First-principles data

## ordered Hf0.5Ti1.5Sn in P-3m1, no. 164, P-3m1 order with 57% unlike pairs
PBEsol results
energy relative to the P-6m2 order: -80.33 meV/atom

## Rh2BiAsS2 in P21
vdW-DF-C09 results
hole mass (harmonic mean over directions): 0.373 m_e

## BaMg2Si2O7 in C2/c, -1% uniaxial strain along [100]
HSE06 results
mean electron mass: 0.42 electron masses

## Bi4Te4SeS in P2/m, no. 10, -2.25% uniaxial strain along [010], other dimensions held
HSE06+D3 results
computed smallest direct gap: 0.721 eV
energy relative to the unstrained cell: 4.125 meV/atom
uniaxial stress, positive in tension: -1.847 GPa

## BeHgZn3Se5 in C2, no. 5, C2 order with 50% unlike pairs
HSE06 results
density: 5.800 g/cm³
mean distance to the nearest neighbour: 2.429 Å
lattice constant a: 5.651 Å
lattice constant b: 28.72 Å
lattice constant c: 5.649 Å
β of the conventional cell: 90.00 °

## ZrPt6Cu in P4/mmm, no. 123, at 4 GPa
r²SCAN results
lattice constant a: 3.940 Å
lattice constant c: 7.799 Å
density: 18.17 g/cm³
mean distance to the nearest neighbour: 2.746 Å
shortest distance from Cu to its first shell of neighbours: 2.732 Å
longest distance from Cu to its first shell of neighbours: 2.786 Å

## WPd7 in Fm-3m, no. 225
PET-OMat-S (machine-learned potential) results
bulk modulus: 197 GPa

## BaCaMo2O8 in I-4
SevenNet-l3i5 (machine-learned potential) results
lowest optical phonon at the zone centre (negative if imaginary): 71.92 cm⁻¹